An O atom (in HO2; bonded to O, and to Si of the surface; accepting an H bond from O) of reacted O3 (split into OH (with H from the slab, on Si) and HO2 (with H from the slab, on Si)) on (0001)-oriented 4H-SiC with all top-layer Si atoms capped 1:1 by H (areal coverage of 1.02 per square nanometer) was studied in r²SCAN ΔSCF on r²SCAN+rVV10 geometries (remark: not checked against measurements; other products may be lower; less sure, as electrons probably drifted into a level that the hole pulls down), where its core-level O 1s binding-energy shift (relative to O bonded to 2 O in gaseous O3) equals -9.13 eV and its final-state (screening) part of the O 1s shift (relative to O bonded to 2 O in gaseous O3) equals -3.01 eV.
Within r²SCAN, F_O in amorphous In-Ga-Zn-O (In:Ga:Zn = 4:2:3) (charge -1, as a fluoride ion, with two electrons trapped near it, with F bonded to In at 2.10 Å, Ga at 2.33 Å, Zn at 2.44 Å) (remark: a learned potential made the glass; in a larger cell the conduction band may take its electrons) is found to have a highest harmonic wavenumber of the defect's atoms, with the host held of 374 cm-1 and a Bader charge of that F of -0.82 e.